## low-density a-InGaZnO$_{4}$ model with ρ = 5.53 g·cm⁻³, Zn atom (neighbours O at 1.85, 1.97 and 2.02 Å; nearest metal Zn at 2.97 Å; 4.24 Å from the defect) at an O vacancy holding one H (charge 0; as H on metal; the missing O was bonded to 1 In and 2 Ga; nearest metals Ga at 1.7 Å, In at 2.3 Å, Ga at 2.5 Å, Ga at 3.5 Å and Zn at 3.6 Å)
HSE06 on r²SCAN geometries results
remark: not checked against measurements; a learned potential made the glass; it may ionize in a larger cell; the isotropic part lacks core polarization; this form is never the stable one in HSE06
isotropic ⁶⁷Zn hyperfine coupling: 119 MHz
principal ⁶⁷Zn hyperfine value (smallest in size): 110 MHz
principal ⁶⁷Zn hyperfine value (middle in size): 113 MHz
principal ⁶⁷Zn hyperfine value (largest in size): 132 MHz